Simulation summary

Crystal, Space group, Case, Theory, Remark, Result
"β-Si3N4(0001) with 6.0 NH2 and 6.0 NH per nm², after adsorbing 1.3 HF per nm²", -, "reaction HF(g) → HF(surface, split or whole), 1.50 nm² cell", r2SCAN+rVV10, not checked against measurements, mean reaction energy (from zero up to this coverage) -1.13 eV; mean reaction energy (from 0.7 per nm² up to this coverage) -1.28 eV
otherwise H-terminated Si(001)-(2×1), -, "reaction B2H6(g) → BH3* + BH3(g) (dissociative adsorption; one BH3 stays on the C atom) at the two atoms of one dimer (bare Si and bare C), 2.36 nm² supercell", ωB97M-V//r2SCAN+rVV10, r2SCAN+rVV10 missed its lab check on barriers; the saddle covers only part of the step, "activation barrier (from the adsorbed state) 0.21 eV; transition-state energy (relative to the separated reactants) -0.08 eV; overall barrier (largest rise from any state to a later one, desorption included) 0.46 eV"
splitting of Al(CH3)3* into Al(CH3)2* and CH3* on the aluminum-terminated (001) face of theta-CuAl2 already bearing 1.6 acetylacetonate groups per square nanometer, -, "1.83 nm² cell, acac: acetylacetonate", RPBE//rev-vdW-DF2, the surface itself rearranges, activation barrier from the adsorbed reactant 0.34 eV
gaseous CoCl2(NH2)⁺, -, "sextet, cation of: amidodichlorocobalt", PBE0-D3(BJ)//ωB97X-D3(BJ), "the doublet is spin-contaminated, so the true gap may differ much", electronic energy of the doublet relative to the sextet 0.48 eV
regular Al-O bond near the interface of Al2O3 on Ga-terminated GaAs(001), -, "1.2 Å into the amorphous Al2O3 from interface 1, the upper cation-terminated (001) face of GaAs against Al2O3, total charge 0, reaction: Al-O + H2O → Al-OH + H-O", r2SCAN, one path at one site in one model; only H's modes are counted; not checked against measurements, zero-point correction to the forward barrier (with hydrogen) -0.148 eV; zero-point correction to the forward barrier (with deuterium) -0.105 eV; zero-point correction to the reverse barrier (with hydrogen) -0.135 eV; zero-point correction to the reverse barrier (with deuterium) -0.095 eV; zero-point correction to the reaction energy (with hydrogen) -0.013 eV; zero-point correction to the reaction energy (with deuterium) -0.009 eV
aqueous etch step in which water breaks the Si-H bond of SiGeSn (modeled as the cluster Si(SiH3)(SnH3)(OH)-H), -, "pure water, 3 explicit water molecules added, direct reaction, no adduct formed", ωB97M-V/SMD//B3LYP-D4, this method missed its lab check, "Gibbs energy barrier at 25 °C (largest rise from the reactants or any minimum reached first) 113.3 kJ/mol; log10 of the Eyring rate per bond in s⁻¹ (25 °C, in pure water) -7.0"
gas-phase dissociative ionization e⁻ + c-C3H6 → C3H5⁺ (SMILES [CH]1CC1) (rearranged) + H + 2 e⁻, -, parent molecule: cyclopropane, r2SCAN-D4//ωB97X-D3(BJ), -, thermochemical threshold energy at 0 K 11.43 eV
non-crystalline Ga2O3, -, "O atom (bonded to 4 Ga; 3.18 Å from the defect) at an O vacancy (charge +2; the missing O was bonded to 2 Ga; nearest metals Ga at 2.4 Å, Ga at 2.7 Å, Ga at 3.0 Å, Ga at 3.3 Å and Ga at 3.5 Å)", r2SCAN, such values missed their lab check; a learned potential made the glass, quadrupole coupling C_Q of ¹⁷O -3.36 MHz; field-gradient asymmetry η 0.82
CoSi2, Fm-3m, "substrate-free layer, 3.07 nm thick, parallel to the (111) plane, 30-atomic-layer slab, Si-terminated on both sides, unrelaxed spacing of 0.77 Å to the subsurface Co layer, ordered N adlayer (8.2 atoms/nm²) on the top surface, T = 300 K, transport along [10-1], projected onto atomic spheres", r2SCAN, the adsorbed layer is unstable against desorbing as molecules, "share of the ballistic conductance (layer 30 from the top, Si) 1.9 %"
HfZrO4, Pc, "C on O's site, polar orthorhombic phase, Hf and Zr in alternate (001) planes, charge +3, spin 1/2, on the O site with 2 Hf and 2 Zr at a mean 2.19 Å, about C1 symmetry, nucleus: O with 2 Zr at 2.12 to 2.30 Å and 2 Hf at 2.12 to 2.33 Å, 2.76 Å from the atom with the most spin", DD-PBE0 on HSE06 geometries, -, isotropic ¹⁷O hyperfine coupling a -12.4 MHz; axial ¹⁷O hyperfine coupling b (A∥ = a + 2b) -4.64 MHz; net spin on the atom (in its Voronoi cell) 0.032 electrons
a-InZnO (In:Zn = 1:1), -, "In atom (neighbours O at 2.10, 2.18, 2.18, 2.19, 2.27 and 2.42 Å; nearest metal In at 3.23 Å; 3.53 Å from the defect) at an O vacancy (charge +2; the missing O was bonded to 3 In and 1 Zn; nearest metals In at 2.1 Å, Zn at 2.5 Å, In at 2.6 Å, In at 2.6 Å and In at 3.5 Å)", r2SCAN, "such values missed their lab check, which had only other elements; a learned potential made the glass; includes a lasting rearrangement of the glass", quadrupole coupling C_Q of ¹¹⁵In 218 MHz; field-gradient asymmetry η 0.26
neutral Ne atom interacting with a neutral Zr atom in vacuum, -, "b = 0 trajectory on the lowest electronic state found, as a function of relative translational energy", scalar-relativistic Hartree-Fock, not checked against measurements, distance of closest approach (at 1000 eV) 0.4682 Å; distance of closest approach (at 3000 eV) 0.3054 Å
bare Ru(0001), -, "reaction SiMe3(NHSiMe3) → SiMe3* + NHSiMe3* (SiMe3(NHSiMe3) = hexamethyldisilazane), 1.01 nm² cell", rev-vdW-DF2//r2SCAN+rVV10, "r2SCAN+rVV10 missed its lab check on barriers; from a constrained structure, not a true saddle", activation barrier (from the adsorbed state) 0.37 eV; transition-state energy (relative to the separated reactants) -0.39 eV
bilayer of GaSe-type In2SSe (Se-In-In-S from the bottom) on InSe in AbbA BccB stacking, -, "stacking listed bottom to top, anions in uppercase, layers strained to a common in-plane lattice constant", r2SCAN+rVV10, not checked against measurements, valence band maximum relative to the vacuum above (at 0.19 of the way from Γ to K) -6.181 eV; share of the valence band maximum on layer 1 from the bottom 49 %; share of the valence band maximum on layer 2 from the bottom 51 %; conduction band minimum relative to the vacuum above (at Γ) -4.609 eV; share of the conduction band minimum on layer 1 from the bottom 33 %; share of the conduction band minimum on layer 2 from the bottom 67 %
PFO adsorbed on Rh(111), -, -, r2SCAN+rVV10//rev-vdW-DF2, the same calculation in rev-vdW-DF2 missed its lab check; the slab's lower magnetic state isn't used, "formation energy (against H2O(g), PH3(g), HF(g) and H2(g)) -2.82 eV"
"cubic SiC (3C, F-43m) with 3.12% of the carbon atoms replaced by antimony (1.5×10²¹ cm⁻³)", -, "periodic dopants in the neutral charge state, lattice vectors of the r2SCAN-relaxed undoped host, spin-orbit effects omitted", r2SCAN, not checked against measurements, "dopant scattering potential for electrons (rms matrix element times cell volume, between states 1.44 Å⁻¹ apart and 0.00 eV from the band edge) 130 eV Å³"